amorphous 2:1:1 indium-gallium-zinc oxide, Zn atom (bonded to 5 O at 1.93 to 2.26 Å), defect-free, melt-quenched sample 8 / r²SCAN with semicore states (remark: such values missed their lab check; a learned potential made the glass) / C_Q(⁶⁷Zn): 30.7 MHz
the reaction Sc(MeCp)2* + H* → Sc(MeCp)* + MeCpH* on Sc/Si-terminated ScSi(010) (axes c < a < b), MeCpH: 1-methylcyclopentadiene / optB88-vdW//rev-vdW-DF2 (remark: this method puts whole depositions too far uphill) / ΔE$_r$ (each adsorbed species calculated separately): 1.87 eV
missing O atom with N added, near the boundary of amorphous Al$_2$O$_3$ on amorphous InGaZnO$_4$, a-InGaZnO$_4$ side of interface 2, d = 2.5 Å / hybrid DFT (HSE06) (remark: one site in one model; the glass itself may hold the carrier; the defect moves or rebonds away from this site; includes a wider rearrangement of the stack; an unsure charge correction; this method missed its lab check) / (+4/-1) charge transition level above the a-InGaZnO$_4$ VBM: 2.11 eV
rocksalt MgO, substitutional antimony on the magnesium site (Sb$_{Mg}$), in the q = +3 charge state / HSE06 (partly with r²SCAN force constants) + T-matrix (remark: not checked against measurements; the defect's scattering is probably a little low; a charged defect's resonance can depend on the cell's size) / first (lowest) phonon-scattering resonance frequency, from phase shifts, whether sharp or broad: 5.0 THz
WS2 in P63/mmc, 2H polytype, in tension along [0001], other stresses relaxed / rev-vdW-DF2 / tensile stress (true) at 1% extension: 0.46 GPa / tensile stress (true) at 2.5% extension: 0.96 GPa / tensile stress (true) at 5% extension: 1.51 GPa / tensile stress (true) at 7.5% extension: 1.74 GPa / tensile stress (true) at 8.8% extension: 1.83 GPa / tensile stress (true) at 9.4% extension: 1.84 GPa
monoclinic HfO$_2$ in P2$_1$/c, substitutional bromine on the oxygen site (Br$_{O}$), defect charge +2, S = 1/2, O position (3 × Hf, d$_{avg}$ = 2.08 Å), ~C1 point symmetry / r²SCAN on HSE06 geometries (remark: this charge is never the stable one) / net unpaired spin on all bromine atoms combined: 0.29 electrons / net unpaired spin on all hafnium atoms combined: 0.00 electrons / net unpaired spin on all oxygen atoms combined: 0.72 electrons
zincblende ZnSe, palladium interstitial (Pd$_{i}$) / DD-RSH-CAM / r$_{min}$(Pd–Zn), charge state q = +1: 2.63 Å / r$_{min}$(Pd–Zn), charge state q = 0: 2.48 Å
gaseous TeH(SiMe3), name: hydrido(trimethylsilyl)tellurium / binary-encounter-Bethe (BEB) theory on G0W0 levels//ωB97X-D3(BJ) (remark: not checked against measurements) / Maxwellian electron-impact ionization rate coefficient at T$_e$ = 2 eV: 1.1e-15 m³/s / Maxwellian electron-impact ionization rate coefficient at T$_e$ = 3 eV: 6.7e-15 m³/s / Maxwellian electron-impact ionization rate coefficient at T$_e$ = 5 eV: 3.6e-14 m³/s / Maxwellian electron-impact ionization rate coefficient at T$_e$ = 10 eV: 1.6e-13 m³/s
cristobalite-like GeSe$_2$ in I$\bar{4}$2d, tantalum interstitial (Ta$_{i}$) / r²SCAN+rVV10 (remark: the spin is unsure; a lower state may be missing) / number of unpaired spins in charge state +3: 2 / number of unpaired spins in charge state +2: 1 / number of unpaired spins in charge state 0: 1 / number of unpaired spins in charge state -2: 1 / number of unpaired spins in charge state -3: 0.0 / Ta local moment for q = +3 (PAW sphere): 1.10 μB
Cd-doped GaAlAs$_2$ (P-4m2, 1.4×10²¹ cm⁻³, 12.5% of Ga sites substituted), ordered alloy, periodically repeated neutral dopants, lattice constants fixed at the undoped r2SCAN values, no SOC / DFT (r2SCAN) (remark: not checked against measurements) / hole–dopant coupling strength (RMS matrix element × cell volume, Δk = 0.78 Å⁻¹, 0.23 eV from the VBM): 93 eV Å³
C_O + H near the interface of amorphous Al$_2$O$_3$ on amorphous InGaZn$_4$O$_7$, a-Al$_2$O$_3$ side of interface 1, d = 0.3 Å / hybrid DFT (HSE06) (remark: one site in one model; includes a wider rearrangement of the stack; its depth differs with its charge; the passivant doesn't stay bonded at the defect; a nearby site is lower; a lower state of another sort isn't counted; an unsure charge correction; not checked against measurements) / H binding energy relative to interstitial H 6.9 Å into a-InGaZn$_4$O$_7$, positive if bound, E$_F$ at the VBM of a-InGaZn$_4$O$_7$: -0.55 eV / hydrogen binding energy with respect to interstitial H 6.9 Å into amorphous InGaZn$_4$O$_7$ (positive = bound), Fermi level in the middle of the amorphous InGaZn$_4$O$_7$ band gap: -0.55 eV
reaction HI* → H* + I* on Al/Ir-terminated IrAl(110) precovered with 4.9 I per nm², supercell area of 1.02 nm² / rev-vdW-DF2 (remark: this method missed its lab check on clean surfaces' barriers; any barrier to entering the layer is left out) / saddle-point energy with respect to the gaseous reactant: -0.41 eV